Simulation summary

| crystal | method | remark | r_max(O–C), adsorbate-internal bonds [Å] | length of the longest C-C bond within the adsorbed species [Å] | r_max(C–F), adsorbate-internal bonds [Å] |
|---|---|---|---|---|---|
| BHOC(CF3)(CHC(CF3)(O)) adsorbed on the Rh(100) surface | rev-vdW-DF2 | some starts fell apart, so it may be short-lived | 1.45 | 1.54 | 1.36 |